First-principles data

At the r²SCAN level, a Li atom occupying a vanadium lattice site (7-fold site) in V₅S₄ [I4/m] (1 of 15 replaced) (remark: doubtful: the average over energy may be far from the value at the Fermi level itself, and can even change the other way) shows a mean density of states in a window of roughly ±0.4 eV centred on EF of 0.556 states/eV per atom.
According to rev-vdW-DF2, Nb₂MoS₅Se [Cm] has a mean density of states in a window of roughly ±0.4 eV centred on EF of 0.639 states/eV per atom.
According to GGA-PBEsol, a Sn atom occupying an In lattice site in Sr₂MgIn₂ [P4/mbm] (1 of 12 replaced) has a mean density of states in a window of roughly ±0.4 eV centred on EF of 0.829 states/eV per atom.
According to HSE, Mg2La4HgSn [Pmmm] has a mean density of states in a window of roughly ±0.4 eV centred on EF of 0.710 states/eV per atom, a G_Hill of 24.32 GPa, a Hill Young's modulus EH of 61.53 GPa, a Poisson's ratio (Voigt–Reuss–Hill average) of 0.265, a longitudinal sound velocity vl (polycrystalline) of 3.493 km s⁻¹ and a shear sound speed (polycrystalline) of 1.975 km s⁻¹.
At the r²SCAN level, a neutral Zn monovacancy in ScPtZn [P31m] (27-atom simulation cell) shows a mean density of states in a window of roughly ±0.4 eV centred on EF of 0.632 states/eV per atom.
According to GGA-PBEsol, Ti₃Cu₂AgS₈ [R3̄m] has a mean density of states in a window of roughly ±0.4 eV centred on EF of 0.411 states/eV per atom, a G_Hill of 26.71 GPa, a Hill Young's modulus EH of 73.33 GPa, a C11 of 141.8 GPa, a C12 of 65.08 GPa and a C13 of 74.77 GPa.
According to optPBE-vdW, a Ba atom occupying a Sr lattice site in SrCu₂O₃ [Pmmn] (1 of 8 replaced) has a mean density of states in a window of roughly ±0.4 eV centred on EF of 0.303 states/eV per atom.
At the HSE level, Ca substituting for La in La2Ni2GeAs [P-6m2] (1 in 8) shows a mean density of states in a window of roughly ±0.4 eV centred on EF of 0.463 states/eV per atom.
According to HSE, Si substituting for Ga (5-fold site) in CaPt4Ga6 [P-6m2] (1 in 18) has a mean density of states in a window of roughly ±0.4 eV centred on EF of 0.299 states/eV per atom.
According to DFT-LDA, Cu₃GeO₄ [Pmn2₁] has a mean density of states in a window of roughly ±0.4 eV centred on EF of 0.629 states/eV per atom and a highest spin moment of any atom of 0.000 μB.
According to LAK, Zr3Nb2TaGe4 [P2/m] has a mean density of states in a window of roughly ±0.4 eV centred on EF of 0.337 states/eV per atom.
According to BEEF-vdW, LaIr2B2N [I4/mmm] has a mean density of states in a window of roughly ±0.4 eV centred on EF of 0.192 states/eV per atom.